Q: What does r²SCAN-D4//ωB97X-D3(BJ) give for the gas-phase ion-pair formation e⁻ + SiMe3(CH2Ph) → SiMe2(CH2Ph)⁺ (rearranged) + CH3⁻ + e⁻ (remark: not checked against measurements)?
A: The thermochemical threshold at 0 K is 9.60 eV.

Q: What does r²SCAN+rVV10 give for the reaction Si-H* + TiI4 → Si-I* + TiHI3 on silicon (100) surface, 2×1 dimer reconstruction, with one hydrogen atom on each dimer atom (1.18 nm² supercell)?
A: The length of the new Si-I bond in the product is 2.48 Å.

Task: estimate the r²SCAN result for a Ga atom (bonded to 5 O; 3.84 Å from the defect) at an O vacancy holding one H (charge +1; as H on metal; the missing O was bonded to 1 In, 1 Ga and 2 Zn; nearest metals Zn at 1.8 Å, In at 2.2 Å, Zn at 2.3 Å, Zn at 3.0 Å and Ga at 3.1 Å) in amorphous InGaZnO4 generated with a cooling rate of 3 K/ps (remark: not checked against measurements; a learned potential made the glass; without the cell's charged background, about 0.2 eV higher per unit of positive charge; with the core hole its sign may differ).
Answer: Ga 1s binding energy shift in the initial-state approximation, relative to the Ga mean in the pristine film -0.16 eV and defect-induced initial-state shift in the Ga 1s binding energy of the same atom -0.08 eV

Q: What does HSE06-D3(BJ)//r²SCAN+rVV10 give for the reaction AlMe2(OiPr) → AlMe(OiPr)* + Me* (AlMe2(OiPr) = isopropoxodimethylaluminium) on amorphous HfO2 with 6.7×10¹⁴ OH/cm² (1.19 nm² supercell) (remark: r2SCAN+rVV10 missed its lab check on barriers; includes a rearrangement of the surface; one patch of a glass that a learned potential made)?
A: The reaction barrier from the adsorbed state is 0.86 eV.

Task: estimate the r²SCAN result for the Σ3 (111)[1-10] symmetric tilt CSL boundary in CsCl-type RhAl with Al substituted by Cl (optimal segregation site, A = 0.61 nm² per solute atom).
Answer: shortest Cl–Al interatomic distance involving the solute 2.24 Å, shortest Cl–Rh interatomic distance involving the solute 2.36 Å and Cl solute Voronoi volume 15.6 Å3

Q: What does ωB97M-V/C-PCM//B3LYP-D4 give for the aqueous cleavage of the Si-N bond of Si(NH2)2F-NHSiH3 (a cluster model of silicon nitride) by water (2 further explicit waters, in pure water, associative path) (remark: this method missed its lab check)?
A: The free energy of the pre-reaction complex with respect to the isolated reactants at 25 °C is 19.6 kJ mol⁻¹, the relative Gibbs energy of TS1 (Si-O formation, 25 °C, separated reactants taken as zero) is 41.0 kJ mol⁻¹, the relative Gibbs energy of intermediate 1 (adduct, 25 °C, separated reactants = 0) is 40.5 kJ mol⁻¹, the ΔG(separated reactants → TS2) at 25 °C with 3 H transfers in TS2 is 69.2 kJ mol⁻¹, the second-intermediate free energy referenced to the free reactants (adduct, 25 °C) is -23.8 kJ mol⁻¹ and the Gibbs free energy change for forming the third intermediate (adduct) from the isolated reactants at 25 °C is 40.6 kJ mol⁻¹.

Q: What does DD-PBE0 on HSE06 geometries give for a Ge-for-Zr substitution in monoclinic ZrO2 (P21/c, No. 14) (charge +1, spin 1/2, about C1 symmetry, nucleus: O with 1 Ge at 1.92 Å and 3 Zr at 2.26 to 2.79 Å, 2.47 Å from the atom with the most spin)?
A: The isotropic hyperfine parameter a for ¹⁷O is -15.4 MHz, the electron–nuclear dipolar coupling constant T for ¹⁷O (A∥ = A_iso + 2T) is -17.9 MHz, the CQ(¹⁷O) is -4.51 MHz and the net spin within the atom's Voronoi cell is 0.106 electrons.

Q: What does r²SCAN+rVV10//rev-vdW-DF2 give for the dissociation of adsorbed MoH into adsorbed Mo and H on Si-terminated tetragonal MoSi2(112) (remark: this method puts whole depositions too far uphill)?
A: The ΔE_rxn (species adsorbed separately) is -0.07 eV.

Q: What does r²SCAN on r²SCAN+rVV10 geometries give for an O atom (in C4H11OSi; bonded to C and Si) of reacted SiMe3(OEt) (split into C4H11OSi (on Ru) and CH3 (on Ru)) on clean Ru(0001) surface (surface coverage 0.99 nm⁻²) (remark: other products may be lower)?
A: The Bader charge on O in the ground state is -1.37 e, the final-state Bader charge of O, including the core-hole charge is -0.81 e and the ΔN_Bader of the adsorbate (core-hole state minus ground state, overestimates charge transfer) is 0.68.

Task: estimate the r²SCAN+rVV10 result for an isolated slab with 12 metal-atom layers built from bulk antipolar Pbca Hf0.5Zr0.5O2 in the (100) orientation (indexed with a = 10.0 Å, b = 5.2 Å, c = 5.1 Å, alternating Hf/Zr layers, no adsorbates) (remark: not checked against measurements).
Answer: interlayer spacing between cation layers 1 and 2 (numbered from the surface, averaged over both faces) 2.261 Å, interlayer spacing between cation layers 2 and 3 (numbered from the surface, averaged over both faces) 2.702 Å, interlayer spacing between cation layers 3 and 4 (numbered from the surface, averaged over both faces) 2.309 Å, interlayer spacing between cation layers 4 and 5 (numbered from the surface, averaged over both faces) 2.698 Å, interlayer spacing between cation layers 5 and 6 (numbered from the surface, averaged over both faces) 2.310 Å and interlayer spacing between cation layers 6 and 7 (numbered from the surface, averaged over both faces) 2.697 Å

Task: estimate the r²SCAN+rVV10 result for Pca2₁ ZrO2 with 6.25% Ti on the cation sites (epitaxially strained to the (001) plane of the polar phase at -1% biaxial strain, in its own lowest-energy orientation, single Zr30Ti2O64 SQS).
Answer: ECN(Ti) 6.1, d_mean(Ti), bond length 2.019 Å, ECN(Zr) 6.8, d_mean(Zr), bond length 2.137 Å, ECN(O) 3.4 and d_mean(O), bond length 2.126 Å

Q: What does r²SCAN give for an O atom (of a hydroxyl; neighbours In at 2.14 Å (which has 6 O), In at 2.31 Å (6 O), In at 2.46 Å (6 O); H at 0.977 Å; 0.98 Å from the defect) at interstitial H (charge +1; as a hydroxyl; nearest metals In at 2.6 Å, In at 2.7 Å, In at 2.8 Å, Ga at 2.8 Å and In at 2.9 Å) in amorphous InGaZnO_x (In/Ga/Zn molar ratio 3/1/2) (remark: such values missed their lab check; a learned potential made the glass)?
A: The ¹⁷O quadrupole coupling C_Q (eQV_zz/h) is -5.48 MHz and the asymmetry parameter η of the electric field gradient tensor is 0.51.